Calculated properties

Within transition-state theory on rev-vdW-DF2//r2SCAN+rVV10, the reaction N-H* + Hf(NMe2)4 → N-Hf(NMe2)3* + HNMe2 (Hf(NMe2)4 = tetrakis(dimethylamido)hafnium) at a full inhibitor layer of methanesulfonic acid (bound by MeSO3H + NH2* → CH3SO3* + NH3; 3.4 per nm²) on amorphous Si3N4 with 4.3 NH2 and 4.3 NH per nm² (1.16 nm² cell, gas at 10 Pa) (remark: not checked against measurements; its edge-sharing tetrahedra may be unusually reactive; one patch of a glass that a learned potential made; the slab has a lower form; with estimated vibrations) is found to have a Arrhenius activation energy of the reaction from the adsorbed state (250 °C) of 2.40 eV, a log10 of the rate constant of the reaction from the adsorbed state in s⁻¹ (250 °C) of -10.0 and a log10 of the reaction probability per collision (250 °C) of -28.3.
A Zn atom (bonded to 4 O; 3.08 Å from the defect) at an O vacancy (charge +2; the missing O was bonded to 3 Ga; nearest metals Ga at 1.7 Å, Ga at 1.9 Å, Zn at 3.1 Å, Zn at 3.3 Å and Ga at 3.4 Å) in non-crystalline In–Ga–Zn oxide with [In]:[Ga]:[Zn] = 1:3:2 was studied in LAK on r2SCAN geometries (remark: such values missed their lab check; a learned potential made the glass; includes a lasting rearrangement of the glass), where its quadrupole coupling C_Q of ⁶⁷Zn equals 24.4 MHz.
A surface Mo atom (bonded to 2 O and 10 Mo, and to O of the adsorbate; 1.1 Å below the adsorbate-free surface's top heavy atom; one of 2 alike) beside reacted H2O2 (split into 2 × OH (on Mo)) on p(2×1)-O/Mo(110) (0.5 ML, threefold hollow) (0.89 nm⁻² coverage) was studied in r2SCAN ΔSCF on r2SCAN+rVV10 geometries (remark: other products may be lower), where its core-level Mo 3d5/2 binding energy (from the Fermi level, calibrated to one measured line) equals 228.40 eV, its core-level Mo 3d5/2 binding-energy shift (relative to the substrate's own line) equals 0.51 eV, its initial-state part of the Mo 3d5/2 shift (relative to the substrate's own line) equals 0.64 eV and its final-state (screening) part of the Mo 3d5/2 shift (relative to the substrate's own line) equals -0.13 eV.
The reaction HfCl4 → HfCl3* + Cl* (dissociative adsorption) on monolayer h-BN (lateral cell size 1.35 nm²) was studied in transition-state theory on r2SCAN+rVV10 (remark: this method missed its lab check on barriers; the saddle may be that of another motion), where its log10 of the rate constant of crossing the barrier in s⁻¹ (from the adsorbed state, 300 °C) equals -12.3 and its log10 of the rate constant of crossing the barrier in s⁻¹ (from the adsorbed state, 400 °C) equals -8.8.
a pair of neutral Cr and Ni atoms in vacuum (lowest-energy spin-unrestricted solution found) was studied in scalar-relativistic r2SCAN, where its expectation value of S² (2 Å apart) equals 6.72.
Within HSE06, interstitial oxygen in a monoclinic HfO₂(010) stack between TiN(001) electrodes (in HfO₂ (monoclinic), d = 4.1 Å from the outer electrode plane at interface 1, 9.4x10^13 cm^-2) (remark: one site in one model; includes another atom's leaving its site; includes a wider rearrangement of the stack; only one void was searched; not checked against measurements) is found to have a formation energy at the electrode's Fermi level (against O2 molecules) of -6.06 eV.
Within ωB97X-D3(BJ), gaseous MoHCl4 (name: tetrachlorohydridomolybdenum) is found to have a Hirshfeld charge on the Mo atom of 0.61 e, a Hirshfeld charge on the H atom of -0.03 e, a least positive Hirshfeld charge on one Cl atom of -0.17 e, a most positive Hirshfeld charge on one Cl atom of -0.12 e, a Hirshfeld spin population on the Mo atom of 0.78 and a Hirshfeld spin population on the H atom of -0.02.
Within HSE06 ΔSCF on r2SCAN+rVV10 geometries, a C atom (in a molecule with no bond to the surface; bonded to 3 H and C) of intact adsorbed BuPO3H2 on a-SiO₂ functionalized with OH at 4.1 groups/nm² (0.69 nm⁻² coverage) (remark: its lab check passed, but had no case like this; one small patch, and a learned potential made the glass; the surface is metastable, as it has a lower form) is found to have a core-level C 1s binding energy (from the vacuum level of the adsorbate-free surface, calibrated to one measured line) of 289.78 eV.
Within r2SCAN, P21/c HfO₂ with 3.12% of the cations replaced by Te (cell and ions relaxed to zero stress, single Hf₃₁TeO₆₄ SQS cell) (remark: not checked against measurements) is found to have a shortest edge of the pseudocubic cell of 5.125 Å, a middle edge of the pseudocubic cell of 5.184 Å and a longest edge of the pseudocubic cell of 5.311 Å.
The reaction Ge-O + HF → Ge-F + H-O of one molecule with one Ge-O bond in GeO₂ in the amorphous state (scission of a representative 1.75 Å bond, with 4 O around the attacked germanium and 2 Ge subtending 132° at the leaving oxygen) was studied in transition-state theory on r2SCAN+rVV10 (remark: not checked against measurements; a learned potential made the glass; other bonds change too; rough, as the saddle's unstable mode wasn't resolved; the attacked bond doesn't fully break; no tunnelling or back reaction), where its log10 of the prefactor in s⁻¹ (including the zero-point term, 25 °C) equals 12.3, its log10 of the rate constant in s⁻¹ (once the molecule is beside the bond, 400 °C) equals 6.0, its log10 of the rate per bond in s⁻¹ (in equilibrium with the gas at 1 bar, 400 °C) equals 2.2, its log10 of the prefactor in s⁻¹ (including the zero-point term, 400 °C) equals 11.5, its log10 of the rate constant in s⁻¹ (once the molecule is beside the bond, 900 °C) equals 8.1 and its log10 of the rate per bond in s⁻¹ (in equilibrium with the gas at 1 bar, 900 °C) equals 3.4.
Within ωB97M-V//ωB97X-D3(BJ), the gas-phase dissociation SiF2(OEt)⁺ → SiF(OEt)⁺ + F (remark: not checked against measurements) is found to have a dissociation energy at 0 K of 6.10 eV.
Ge–O bond cleavage in Ge(OH)₃-OSiH₃ (a cluster model of SiGe oxide) by HCl in aqueous solution (3 additional explicit water molecules, 1 M preassociated etchant, associative pathway) was studied in PBE0-D3(BJ)/SMD//B3LYP-D4 (remark: this method missed its lab check), where its Gibbs energy of the product complex relative to the separated reactants (25 °C) equals 12.4 kJ/mol.
Within DD-RSH-CAM, interstitial Ti in zinc-blende InP (F-43m) is found to have a distance from the Ti atom to its nearest neighbour, P (charge +4) of 2.40 Å, a distance from the Ti atom to its nearest neighbour, P (charge +3) of 2.46 Å, a distance from the Ti atom to its nearest neighbour, P (charge +2) of 2.48 Å and a distance from the Ti atom to its nearest neighbour, In (charge +1) of 2.77 Å.
Within HSE06 on r2SCAN geometries, an O atom (bonded to 1 In and 3 Zn at 1.97 to 2.13 Å) in non-crystalline In–Ga–Zn oxide with [In]:[Ga]:[Zn] = 5:1:6 (quenched, defect-free, sample ID 4) (remark: such values missed their lab check; a learned potential made the glass) is found to have a quadrupole coupling C_Q of ¹⁷O of 3.11 MHz.
o-zirconium ruthenium phosphide (relaxed using the r2SCAN functional, b the shortest axis and c the longest) was studied in LAK, where its ballistic conductance per area (across the (001) plane) equals 0.461 ×10¹⁵ S/m², its ballistic conductance per area (across the (100) plane) equals 0.387 ×10¹⁵ S/m², its ballistic conductance per area (across the (010) plane) equals 0.429 ×10¹⁵ S/m², its ballistic conductance per area (across the (110) plane) equals 0.390 ×10¹⁵ S/m², its ballistic conductance per area (across the (101) plane) equals 0.442 ×10¹⁵ S/m² and its ballistic conductance per area (across the (011) plane) equals 0.446 ×10¹⁵ S/m².
the reaction Mo(N(CH3)2)* → Mo* + N(CH3)2* on Si-terminated Mo3Si(110) was studied in harmonic transition-state theory on r2SCAN+rVV10//rev-vdW-DF2 (remark: the same calculation in rev-vdW-DF2 missed its lab check on barriers), where its log10 of the forward rate constant in s⁻¹ (200 °C) equals 4.8, its log10 of the forward rate constant in s⁻¹ (300 °C) equals 6.3, its log10 of the forward rate constant in s⁻¹ (400 °C) equals 7.3 and its log10 of the backward rate constant in s⁻¹ (300 °C, per site at unit coverages) equals 10.7.